DFT results

clean (100)-oriented TiN surface, surface Ti atom (bonded to 5 N, and to Si of the adsorbate; level with the adsorbate-free surface's top heavy atom) beside the adsorbed product of the step SiH2I2 → SiH2I* + I*, adsorbate coverage of 0.86 per nm² / r²SCAN+rVV10 (remark: the program warned about the relaxation's electronic state; the product may have lower forms) / d_min(Ti–N) 2.09 Å / longest Ti–N bond 2.16 Å / Ti(surface)-Si(adsorbate) bond distance 2.64 Å